According to r²SCAN ΔSCF on r²SCAN+rVV10 geometries, an O atom (bonded to O, and to 2 Ga of the surface) of intact adsorbed O2 on bare GaAs(110) surface (surface concentration Γ = 0.74 nm⁻²) (remark: not checked against measurements; a bond of the surface opens; less sure, as electrons probably drifted into a level that the hole pulls down) has an O 1s BE shift from O with 2 bonded H neighbors in H2O vapor of -3.30 eV and an O 1s final-state shift (screening part only) vs. O bonded to 2 H in H2O(g) of -5.35 eV.
According to HSE06 ΔSCF on r²SCAN geometries, an O atom (of a hydroxyl; neighbours Zn at 2.01 Å (which has 4 O), Zn at 2.01 Å (4 O), Ga at 2.03 Å (5 O); H at 0.997 Å; 1.0 Å from the defect) at interstitial H (charge +1; as a hydroxyl; nearest metals Zn at 2.3 Å, Zn at 2.4 Å, Ga at 2.5 Å, Zn at 2.6 Å and Ga at 2.7 Å) in amorphous mixed oxide of indium, gallium and zinc in the atomic proportions 1:3:6 (remark: a learned potential made the glass; without the cell's charged background, about 0.2 eV higher per unit of positive charge) has an O 1s core-level shift (CLS) from the mean O binding energy in the pristine film of 1.04 eV.
At the HSE06 ΔSCF on r²SCAN geometries level, lanthanum incorporated on the zirconium sublattice neighboring gallium incorporated on the hafnium sublattice (La(Zr)–Ga(Hf)) in ordered Hf0.5Zr0.5O2 in Pc, #7 (polar orthorhombic phase, Hf and Zr in alternate (001) planes, charge -2, atom: O with 1 Hf at 2.03 Å and 2 Zr at 2.11 to 2.12 Å, 2.7 Å from the defect) (remark: such values missed their lab check) shows a ΔEB(O 1s) relative to the same site in the perfect lattice of -0.89 eV and an O 1s core-level binding energy shift relative to the average over O sites in the perfect crystal of -0.65 eV.
According to r²SCAN ΔSCF on HSE06 geometries, an O atom (bonded to 1 Al at 1.82 Å and 2 Zr at 2.09 to 2.11 Å; 2.4 Å from the defect's centre; at the interface) at an O vacancy (charge +1; spin moment 1 μB; 1.8 Å into the amorphous ZrO2 from the interface) in a stack of amorphous Al2O3 with an amorphous ZrO2 overlayer (remark: atoms' shifts narrowly missed their lab check; one small model of the interface; the mean of any spin-split line) has an O 1s binding energy shift relative to the average inside the defect-free amorphous ZrO2 of 0.75 eV.